Computed values

DD-PBE0 on HSE06 geometries predicts that a V_Al-H_i pair in w-AlN (charge 0, spin 1, about Cs symmetry, nucleus: Al with 4 N at 1.84 to 1.92 Å, 4.55 Å from the atom with the most spin) (remark: the isotropic part lacks core polarization) has a ²⁷Al Fermi contact coupling A_iso of -4.18 MHz and a ²⁷Al dipolar hyperfine coupling b (A∥ = a_iso + 2b) of 0.51 MHz.
DD-PBE0 on HSE06 geometries predicts that Mg on Al's site next to a vacancy of Al in α-Al2O3 [R-3c] (charge -1, spin 1/2, about C1 symmetry, nucleus: Al with 6 O at 1.82 to 2.03 Å, 1.86 Å from the atom with the most spin) (remark: the ground state is unsure; the isotropic part lacks core polarization) has a ²⁷Al Fermi contact coupling A_iso of -19.3 MHz and a ²⁷Al dipolar hyperfine coupling b (A∥ = a_iso + 2b) of 1.35 MHz.
HSE06 gives an Al_Si-N_O pair in α-quartz O2Si (charge +1, spin 1/2, about C1 symmetry, nucleus: Al with 3 O at 1.66 to 1.95 Å and 1 N at 1.92 Å, part of the defect, 1.92 Å from the atom with the most spin) (remark: the isotropic part lacks core polarization) a ²⁷Al Fermi contact coupling A_iso of -26.6 MHz and a ²⁷Al dipolar hyperfine coupling b (A∥ = a_iso + 2b) of 1.35 MHz.
HSE06 predicts that an Al_Si-V_N pair in beta-N4Si3 (charge +1, spin 1/2, on the N site with 3 Si at a mean 1.73 Å, about Cs symmetry, nucleus: Al with 3 N at 1.77 Å, part of the defect, 3.46 Å from the atom with the most spin) (remark: this charge is never the stable one; the isotropic part lacks core polarization) has a ²⁷Al Fermi contact coupling A_iso of 11.9 MHz and a ²⁷Al dipolar hyperfine coupling b (A∥ = a_iso + 2b) of 3.99 MHz.
r2SCAN on HSE06 geometries gives an Al_Si-V_C pair in 4H-CSi (4H polytype, charge 0, spin 1/2, on the hexagonal site of C and the quasi-cubic site of Si, about Cs symmetry, nucleus: Al with 3 C at 1.96 to 1.97 Å, part of the defect, 3.11 Å from the atom with the most spin) (remark: the isotropic part lacks core polarization) a ²⁷Al Fermi contact coupling A_iso of -16.5 MHz and a ²⁷Al dipolar hyperfine coupling b (A∥ = a_iso + 2b) of -1.57 MHz.
PBEsol on HSE06 geometries predicts that an Al_Hf-N_O pair in m-HfO2 (charge +3, spin 1/2, on the O site with 3 Hf at a mean 2.08 Å, about C1 symmetry, nucleus: Al with 4 O at 1.81 to 1.89 Å and 1 N at 1.92 Å, part of the defect, 1.92 Å from the atom with the most spin) (remark: the isotropic part lacks core polarization) has a ²⁷Al Fermi contact coupling A_iso of 21.8 MHz and a ²⁷Al dipolar hyperfine coupling b (A∥ = a_iso + 2b) of 3.90 MHz.
r2SCAN on HSE06 geometries gives an Al_Zn-V_In pair in monoclinic GaInO4Zn [P2/m, #10] (Ga and Zn ordered in rows, charge -1, spin 1/2, on the In site with 6 O at a mean 2.19 Å, about Cs symmetry, nucleus: Al with 4 O at 1.75 to 1.84 Å, part of the defect, 5.74 Å from the atom with the most spin) (remark: the isotropic part lacks core polarization) a ²⁷Al Fermi contact coupling A_iso of -0.02 MHz and a ²⁷Al dipolar hyperfine coupling b (A∥ = a_iso + 2b) of 0.09 MHz.